We ran r2SCAN-L on AlPb₂Mn₅ in I4/mmm and found that its density of states within about 0.2 eV of the Fermi level is 0.745 states/eV per atom, its spin polarisation near the Fermi level is -27.73 % and its largest spin moment on one atom is 3.172 μB.

We ran rVV10 on ReNbSTe₃ in P3m1 and found that its density of states within about 0.2 eV of the Fermi level is 1.040 states/eV per atom.

When NiPtRhOs in Pmmm (+1.2% biaxial strain in the (010) plane) is calculated with MVS, the density of states within about 0.2 eV of the Fermi level is 1.459 states/eV per atom and the mean Fermi velocity is 3.080 10⁵ m/s.

When Al₃Cu₂Co₂ in I4mm is calculated with hybrid DFT (HSE06), the density of states within about 0.2 eV of the Fermi level is 0.189 states/eV per atom, the spin polarisation near the Fermi level is 8.29 % and the largest spin moment on one atom is 1.670 μB.

When Pd2Ge in P4/nmm is calculated with DFT (LDA), the density of states within about 0.2 eV of the Fermi level is 0.193 states/eV per atom.

When Mn₆O in P3̄1m is calculated with TM, the density of states within about 0.2 eV of the Fermi level is 1.114 states/eV per atom.

When Pb₄TiZr₄Sc in P4/m is calculated with r2SCAN+SOC, the density of states within about 0.2 eV of the Fermi level is 0.873 states/eV per atom.

When ScIrCoGe in F-43m is calculated with r2SCAN+rVV10, the density of states within about 0.2 eV of the Fermi level is 0.291 states/eV per atom, the mean Fermi velocity is 5.255 10⁵ m/s, the spin polarisation near the Fermi level is 80.87 % and the largest spin moment on one atom is 1.296 μB.

We ran r2SCAN+rVV10 on CuGe₄Se₃Te₂ in I4mm (at 1 GPa) and found that its density of states within about 0.2 eV of the Fermi level is 0.373 states/eV per atom.

When As₂Sb₂Te₃ in R3̄m is calculated with hybrid DFT (HSE06) (remark: doubtful), the density of states within about 0.2 eV of the Fermi level is 0.086 states/eV per atom.

We ran optPBE-vdW on Cu₅TiAs in P4/mmm and found that its density of states within about 0.2 eV of the Fermi level is 0.729 states/eV per atom.

When ReV in P2₁/m (+3% shear strain between [010] and [100]) is calculated with MVS, the density of states within about 0.2 eV of the Fermi level is 0.522 states/eV per atom and the mean Fermi velocity is 5.337 10⁵ m/s.

We ran DFT (PBEsol) on BaLa2O2 in I4/mmm (+3% biaxial strain in the (110) plane) and found that its density of states within about 0.2 eV of the Fermi level is 1.052 states/eV per atom, its energy relative to the unstrained cell is 9.730 meV/atom and its mean in-plane stress, positive in tension is 1.642 GPa.

We ran DFT (LDA) on AuIn2 in Fm-3m and found that its density of states within about 0.2 eV of the Fermi level is 0.346 states/eV per atom and its mean Fermi velocity is 11.35 10⁵ m/s.

We ran DFT (LDA) on Bi₂PbAgTe₄ in P2/m (at 2 GPa) and found that its density of states within about 0.2 eV of the Fermi level is 0.429 states/eV per atom.

When WNbCr₂N₄ in P3m1 is calculated with hybrid DFT (HSE06), the density of states within about 0.2 eV of the Fermi level is 0.215 states/eV per atom.

We ran DFT (r2SCAN) on MnSc₂S in Cmcm and found that its density of states within about 0.2 eV of the Fermi level is 0.808 states/eV per atom.

When Sn₂Ni₃Pd₄ in C2/m is calculated with hybrid DFT (HSE06), the density of states within about 0.2 eV of the Fermi level is 0.486 states/eV per atom.

We ran LDA (VWN) on Cu₃Ir₂Ni in Pmmm and found that its density of states within about 0.2 eV of the Fermi level is 0.973 states/eV per atom.

When CuSrSi in P6₃/mmc is calculated with DFT (PBEsol), the density of states within about 0.2 eV of the Fermi level is 0.699 states/eV per atom.

We ran DFT (LDA) on Rh₅Fe₃ in P4/mmm and found that its density of states within about 0.2 eV of the Fermi level is 1.328 states/eV per atom, its spin polarisation near the Fermi level is 18.86 % and its largest spin moment on one atom is 2.021 μB.

When In₃Pd₂Y₃ in P6̄2m is calculated with optB86b-vdW, the density of states within about 0.2 eV of the Fermi level is 0.598 states/eV per atom.

When Zr₄ZnC₂Bi in P6̄m2 (-2% biaxial strain in the (10-10) plane) is calculated with DFT (r2SCAN), the density of states within about 0.2 eV of the Fermi level is 0.528 states/eV per atom, the energy relative to the unstrained cell is 9.998 meV/atom and the mean in-plane stress, positive in tension is -4.589 GPa.

When AlInCoRh in F4̄3m is calculated with vdW-DF3-opt1, the density of states within about 0.2 eV of the Fermi level is 0.643 states/eV per atom, the mean Fermi velocity is 3.273 10⁵ m/s, the shear modulus (Hill average) is 46.67 GPa, the Young's modulus (Hill average) is 128.7 GPa, the elastic constant C11 is 210.2 GPa and the elastic constant C12 is 160.8 GPa.

When ZnCrO₂ in R3̄m is calculated with TM, the density of states within about 0.2 eV of the Fermi level is 0.361 states/eV per atom, the mean Fermi velocity is 3.312 10⁵ m/s, the spin polarisation near the Fermi level is 49.69 % and the largest spin moment on one atom is 2.677 μB.

When Ti₄PbZnN₂ in P6̄m2 is calculated with rev-vdW-DF2, the density of states within about 0.2 eV of the Fermi level is 0.623 states/eV per atom.

When Al₂Ag₅ in I4/mmm (at 7.5 GPa) is calculated with r2SCAN+SOC, the density of states within about 0.2 eV of the Fermi level is 0.210 states/eV per atom.

When Pd₆ScGe₂ in P6̄2m is calculated with hybrid DFT (HSE06), the density of states within about 0.2 eV of the Fermi level is 0.176 states/eV per atom.

We ran hybrid DFT (HSE06) on Cu₂BaO₃ in Cmmm (-0.5% biaxial strain in the (001) plane) and found that its density of states within about 0.2 eV of the Fermi level is 0.181 states/eV per atom.

When Pt₇Hf in Fm3̄m is calculated with r2SCAN+rVV10, the density of states within about 0.2 eV of the Fermi level is 0.979 states/eV per atom.

We ran DFT (LDA) on TaSi3C4 in Amm2 (at 6 GPa) and found that its density of states within about 0.2 eV of the Fermi level is 0.257 states/eV per atom.

When AgCoTi in I4mm (at 7.5 GPa) is calculated with DFT (r2SCAN), the density of states within about 0.2 eV of the Fermi level is 0.524 states/eV per atom and the mean Fermi velocity is 2.624 10⁵ m/s.